Calculated properties

Bi6O12W in R-3, no. 148, C(O) defect, on the 18f position with (x, y, z) = (0.04, 0.17, 0.88); r²SCAN+rVV10 with HSE06 band edges (remark: further charges may be stable); (4+/3+) transition level above the valence band 1.11 eV; (4+/3+) transition level below the conduction band 2.22 eV; (3+/2+) triple donor level above the valence band 1.25 eV; (3+/2+) triple donor level below the conduction band 2.08 eV; (2+/2−) transition level above the valence band 1.80 eV; (2+/2−) transition level below the conduction band 1.52 eV
Al4Se7Sn in Pc, no. 7, V(Se) defect, on the 2a site, fractional coordinates 0.37, 0.42, 0.69; HSE06; (2+/0) transition level above the valence band 0.88 eV; (2+/0) transition level below the conduction band 2.33 eV; (0/2−) transition level above the valence band 2.62 eV; (0/2−) transition level below the conduction band 0.59 eV
Ge, Mg(Ge) defect; r²SCAN with HSE06 band edges (remark: further charges may be stable); (0/−) acceptor level above the valence band 0.14 eV; (0/−) acceptor level below the conduction band 0.62 eV; (−/2−) double acceptor level above the valence band 0.32 eV; (−/2−) double acceptor level below the conduction band 0.45 eV [experiment: Ge (Fd-3m): defect level above the valence band = 35.83 meV (for Mg, neutral acceptor, ground state, derived from excitation line positions, infrared excitation spectrum), defect level above the valence band = 35.85 meV (for Mg, neutral double acceptor, optical absorption and/or photoconductivity)]
O12P2WZr2 in Pbcn, no. 60, O(i) defect; r²SCAN with HSE06 band edges; (+/0) donor level above the valence band 1.16 eV; (+/0) donor level below the conduction band 4.12 eV; (0/−) acceptor level above the valence band 2.66 eV; (0/−) acceptor level below the conduction band 2.61 eV; (−/2−) double acceptor level above the valence band 2.97 eV; (−/2−) double acceptor level below the conduction band 2.31 eV
quartz (O2Si) in P3_221, no. 154, P(Si)-F(i); HSE06 (remark: P_Si–F_i(0) is lower with its parts further apart); (+/0) donor level above the valence band 0.95 eV; (+/0) donor level below the conduction band 6.83 eV
BF2KO in P2_1/c, no. 14, Be(B) defect, atomic position 4e: 0.08, 0.15, 0.18; HSE06; (0/−) acceptor level above the valence band 2.15 eV; (0/−) acceptor level below the conduction band 5.96 eV
Sr2CuO2Br in R-3m, Cu on Sr's site; HSE06; (0/−) acceptor level above the valence band 1.66 eV; (0/−) acceptor level below the conduction band 2.52 eV
B2CaO6Si in R-3, no. 148, Al(Si) defect; r²SCAN with HSE06 band edges; (0/−) acceptor level above the valence band 1.76 eV; (0/−) acceptor level below the conduction band 6.09 eV
clinoenstatite (MgSiO3) in P21/c, Ni on Mg's site, site 4e at 0.25 0.65 0.47; HSE06; (+/0) donor level above the valence band 0.64 eV; (+/0) donor level below the conduction band 6.09 eV; (0/−) acceptor level above the valence band 6.32 eV; (0/−) acceptor level below the conduction band 0.41 eV
AsP3Sn2Zn2 in C2, no. 5, Al(Sn) defect; HSE06; (0/−) acceptor level above the valence band 0.02 eV; (0/−) acceptor level below the conduction band 1.37 eV
Au3Bi4La3 in I-43d, no. 220, La(i) defect; r²SCAN+rVV10 with HSE06 band edges; (3+/2+) triple donor level above the valence band 0.66 eV; (3+/2+) triple donor level below the conduction band 0.11 eV
MgO in Fm-3m, Li on Mg's site; r²SCAN with HSE06 band edges (remark: further charges may be stable); (0/−) acceptor level above the valence band 1.22 eV; (0/−) acceptor level below the conduction band 5.33 eV [experiment: MgO (Fm-3m): defect level above the valence band = 0.69 eV (single crystal, for Li, acceptor, Li on Mg site, thermal activation energy, thermally stimulated depolarisation)]
beta-N4Si3, P(Si)-O(i); HSE06; (+/0) donor level above the valence band 1.36 eV; (+/0) donor level below the conduction band 4.42 eV; (0/−) acceptor level above the valence band 1.65 eV; (0/−) acceptor level below the conduction band 4.13 eV
GeMg2N4Sn in Pmn2_1, no. 31, O(N) defect, on the 2a site, fractional coordinates 0, 0.67, 0.64; HSE06; (+/0) donor level above the valence band 2.70 eV; (+/0) donor level below the conduction band 0.03 eV
K3BAs2 in C2/c, B on As's site; DD-RSH-CAM; (0/−) acceptor level above the valence band 2.01 eV; (0/−) acceptor level below the conduction band 0.79 eV
AlN, Mg(Al)-Zr(Al); r2SCAN (remark: at or just beyond a band edge in HSE06); (−/2−) double acceptor level above the valence band 5.28 eV
CaIr2P2 in P3_221, no. 154, Si(P) defect; r²SCAN with HSE06 band edges; (0/−) acceptor level above the valence band 0.01 eV; (0/−) acceptor level below the conduction band 0.72 eV
chalcopyrite AgInSe2, Ag(In) defect; DD-RSH-CAM; (−/2−) double acceptor level above the valence band 0.93 eV; (−/2−) double acceptor level below the conduction band 0.38 eV
S2Zr in R-3m, no. 166, Sc(Zr) defect; r²SCAN+rVV10 with HSE06 band edges; (0/−) acceptor level above the valence band 0.02 eV; (0/−) acceptor level below the conduction band 1.61 eV
Nb2O2(SO4)3 in Pna21, Cl on O's site, site 4a at 0.12 0.65 0.23; HSE06 (remark: further charges may be stable); (+/0) donor level above the valence band 3.23 eV; (+/0) donor level below the conduction band 1.52 eV
zircon-type O4PSc, Mn(Sc) defect; r²SCAN with HSE06 band edges; (+/0) donor level above the valence band 1.07 eV; (+/0) donor level below the conduction band 5.62 eV; (0/−) acceptor level above the valence band 2.05 eV; (0/−) acceptor level below the conduction band 4.65 eV
AlLaO3 in Cmcm, no. 63, V(Al) defect, 4c (0, 0.41, 0.25); r²SCAN with HSE06 band edges; (3+/2+) triple donor level above the valence band 0.89 eV; (3+/2+) triple donor level below the conduction band 5.19 eV; (2+/+) double donor level above the valence band 1.36 eV; (2+/+) double donor level below the conduction band 4.72 eV; (2−/3−) triple acceptor level above the valence band 2.38 eV; (2−/3−) triple acceptor level below the conduction band 3.70 eV
CaAgSb in Pnma, Li on Ca's site; r²SCAN with HSE06 band edges (remark: Its formation energy is below zero at every Fermi level, so either the crystal takes up this defect in bulk, or a competing phase that would limit it isn't listed); (0/−) acceptor level above the valence band 0.01 eV; (0/−) acceptor level below the conduction band 0.41 eV
IrPTe in Pbca, Si on P's site; r²SCAN with HSE06 band edges; (0/−) acceptor level above the valence band 0.02 eV; (0/−) acceptor level below the conduction band 1.51 eV
N3Sr2Ta in C2/c, no. 15, V(Ta) defect; HSE06; (−/2−) double acceptor level above the valence band 2.82 eV; (−/2−) double acceptor level below the conduction band 0.70 eV
CdGaNO in Pca2_1, no. 29, V(O) defect; DD-RSH-CAM (remark: further charges may be stable); (2+/0) transition level above the valence band 1.35 eV; (2+/0) transition level below the conduction band 0.73 eV
monoclinic HfO2 in P21/c, interstitial Mo; HSE06 (remark: further charges may be stable); (6+/5+) transition level above the valence band 0.31 eV; (6+/5+) transition level below the conduction band 5.41 eV; (5+/4+) transition level above the valence band 1.26 eV; (5+/4+) transition level below the conduction band 4.46 eV; (4+/3+) transition level above the valence band 1.89 eV; (4+/3+) transition level below the conduction band 3.83 eV
C15H13ClN2O2S in P-1, F on O's site, site 2i at 0.43 0.43 0.11; r²SCAN+rVV10 with HSE06 band edges; (+/0) donor level above the valence band 0.95 eV; (+/0) donor level below the conduction band 2.11 eV; (0/−) acceptor level above the valence band 3.01 eV; (0/−) acceptor level below the conduction band 0.05 eV
As3Mg2PSn2 in C2, no. 5, V(Sn) defect; r²SCAN+rVV10 with HSE06 band edges (remark: further charges may be stable); (2+/+) double donor level above the valence band 0.16 eV; (2+/+) double donor level below the conduction band 1.32 eV; (+/0) donor level above the valence band 0.29 eV; (+/0) donor level below the conduction band 1.20 eV
I7Nb3Te in P3m1, no. 156, V(Te) defect; DD-RSH-CAM; (+/0) donor level above the valence band 0.43 eV; (+/0) donor level below the conduction band 0.91 eV; (0/−) acceptor level above the valence band 1.28 eV; (0/−) acceptor level below the conduction band 0.06 eV
LiAlGe in F-43m, Pr on Li's site; r²SCAN with HSE06 band edges (remark: further charges may be stable; 4f levels left out); (2+/+) double donor level above the valence band 0.03 eV; (2+/+) double donor level below the conduction band 0.39 eV; (+/0) donor level above the valence band 0.31 eV; (+/0) donor level below the conduction band 0.10 eV
C18H32CdN6O8 in C2, Cl on O's site, site 4c at 0.07 0.29 0.31; HSE06; (+/0) donor level above the valence band 3.26 eV; (+/0) donor level below the conduction band 3.02 eV; (0/−) acceptor level above the valence band 4.49 eV; (0/−) acceptor level below the conduction band 1.79 eV